First-principles data

DD-PBE0 on HSE06 geometries predicts that C on O's site next to S on O's site in monoclinic HfO2 (P21/c) (charge -1, spin 1/2, on the O site with 4 Hf at a mean 2.20 Å and the O site with 3 Hf at a mean 2.08 Å, about C1 symmetry, nucleus: Hf with 5 O at 2.04 to 2.35 Å, 1 C at 2.17 Å and 1 S at 2.54 Å, 2.17 Å from the atom with the most spin) (remark: this charge is never the stable one; the isotropic part lacks core polarization) has an isotropic ¹⁷⁷Hf hyperfine coupling a of -16.3 MHz and an axial ¹⁷⁷Hf hyperfine coupling b (A∥ = a + 2b) of 1.65 MHz.
PBEsol on HSE06 geometries predicts that a substitutional Y impurity at the Zr site in HfZrO4 (Pc) (polar orthorhombic phase, Hf and Zr in alternate (001) planes, charge 0, spin 1/2, about C1 symmetry, nucleus: Hf with 7 O at 2.05 to 2.21 Å, 2.16 Å from the atom with the most spin) (remark: a lower, rearranged state exists; the isotropic part lacks core polarization) has an isotropic ¹⁷⁷Hf hyperfine coupling a of -14.9 MHz and an axial ¹⁷⁷Hf hyperfine coupling b (A∥ = a + 2b) of 0.42 MHz.
PBEsol on HSE06 geometries gives the complex formed by a substitutional Hf impurity at the Al site and a H interstitial defect in α-Al2O3 (R-3c) (charge -1, spin 1/2, about C1 symmetry, nucleus: Hf with 1 H at 1.76 Å and 6 O at 2.07 to 2.21 Å, part of the defect and with the most spin) (remark: hardly checked against measurements for such a metal; the orbital term is left out, and may be large; the isotropic part lacks core polarization) an isotropic ¹⁷⁷Hf hyperfine coupling a of -37.3 MHz and an axial ¹⁷⁷Hf hyperfine coupling b (A∥ = a + 2b) of 15.1 MHz.
HSE06 gives the complex formed by a substitutional Y impurity at the Hf site and an O vacancy in HfSiO4 (I41/amd) (charge 0, spin 1/2, about Cs symmetry, nucleus: Hf with 8 O at 2.09 to 2.27 Å, 3.64 Å from the atom with the most spin) (remark: this charge is never the stable one; the isotropic part lacks core polarization) an isotropic ¹⁷⁷Hf hyperfine coupling a of 24.7 MHz and an axial ¹⁷⁷Hf hyperfine coupling b (A∥ = a + 2b) of 2.05 MHz.